formula  symmetry  case  functional  N(E) within ~0.4 eV of EF [states/eV per atom]
La2PdZn4Ga3  P-4m2, no. 115  neutral Ga antisite on the La site, 30-atom cell  GGA-PBEsol  0.456